CaLa2SnO6 (R3, No. 146) | r2SCAN | static permittivity: 25
V3N (P6_322, No. 182) | PBEsol | lowest optical phonon at the zone centre (negative if imaginary): 108.7 cm⁻¹
Ba3HfZr2O9 (P-3m1) | HSE06+BSE | refractive index at 589 nm with excitons: 2.209
TiIrCdAl (F-43m) | GW (G0W0 from r2SCAN) | theoretical band gap: 0.6 eV
Lu4Se5S (Pm, No. 6) | PET-MAD-S 1.6 (machine-learned potential) (remark: without LO-TO splitting) | top optical phonon: 281 cm-1
BaCaAg2Te2F2 (P4mm, No. 99) | PBEsol | bulk modulus: 54 GPa
MnCrB2 (Amm2, No. 38) | PET-OMat-S (machine-learned potential) (remark: without LO-TO splitting) | top optical phonon: 784 cm-1
NiSn4 (I4/mmm), -1.2% biaxial strain in the (001) plane | r2SCAN (remark: doubtful) | energy relative to the unstrained cell: 3.244 meV/atom
Ba2RuRhGe2 (P-4m2, No. 115) | HSE06 (remark: doubtful: it relaxed to a cell whose proportions differ from the given one's by over 8%) | energy of formation: -0.7 eV/atom
V5Ge (Cmmm, No. 65), at 5 GPa | r2SCAN | volume: 13 Å³/atom
Mn3FeCo2Ni2 (C222) | PBEsol (remark: doubtful) | density: 8.880 g/cm³ | mean distance to the nearest neighbour: 2.447 Å | lattice constant a: 4.906 Å | lattice constant b: 7.083 Å | lattice constant c: 4.906 Å | mean distance from Mn to its 12 nearest neighbours: 2.471 Å
CsTlHfF6 (P312) | r2SCAN | lowest optical phonon at the zone centre (negative if imaginary): -33.74 cm⁻¹ | mean electronic relative permittivity: 2.121 | long-wavelength refractive index (mean over directions): 1.456 | birefringence (extraordinary less ordinary index): -0.075